* orthorhombic Xe (space group Fmmm): HSE06+D3 energy with respect to the hexagonal close-packed structure 12.80 meV atom⁻¹
* rhombohedral Kr (space group R3̄m): vdW-DF3-opt1 energy with respect to the hexagonal close-packed structure 0.00 meV atom⁻¹
* fcc Ar (space group Fm3̄m): r2SCAN+D3(BJ) energy with respect to the hexagonal close-packed structure 0.00 meV atom⁻¹